Simulation summary

Crystal & Case & Method & Remark & Length of the shortest oxygen–hydrogen bond [Å] & Longest O–H bond length [Å] & Length of the shortest oxygen–magnesium bond [Å] & Longest O–Mg bond length [Å] & min. donated HB length (H···O) [Å] \\
\hline
hydroxylated MgO(111), with 13.1 bridging OH per nm² & surface O atom (bonded to 2 H and 3 Mg; donating 2 H bonds to O; 0.3 Å above the adsorbate-free surface's top heavy atom) beside reacted acetylacetone (enol) (split into C5H7O2 (with no bond to the surface) and H (on O)), coverage 1.09 per nm² & r²SCAN+rVV10 & other products may be lower & 1.01 & 1.02 & 2.17 & 2.34 & 1.54 \\